[r²SCAN+rVV10] a CuInP2S6-type monolayer of CuInP2Se6, uniform polarization reversal at fixed lattice, at the transition state (remark: not checked against measurements): Cu-Se distance (Cu with 6 neighbors) = 2.68 Å, In-Se distance (In with 6 neighbors) = 2.79 Å